Calculated properties

Q: What does r²SCAN give for Y5Ag2In (I4/mcm)?
A: The inverse volume compressibility is 55.6 GPa.

Q: What does r²SCAN give for triclinic Ag6 Cl2 S1 Se1 (P1)?
A: The cell volume per atom is 22 Å^3/atom.

Task: estimate the r²SCAN result for Sn-119 Mossbauer data on monoclinic Ag2 Au6 Sn1 (C2/m).
Answer: chemical isomer shift of tin relative to SnO<sub>2</sub> or CaSnO<sub>3</sub> 2.16 mm/s, Sn quadrupole splitting 0.40 mm/s, electric field gradient V<sub>zz</sub> at Sn 4.16 ×10²¹ V/m² and EFG asymmetry (Sn) 0.99

Q: What does r²SCAN give for tetragonal Mn5 Ti1 V4 (P4/mmm)?
A: The slope of ln(magnetic moment) vs. ln(volume) is 2.92 and the inverse volume compressibility is 68.6 GPa.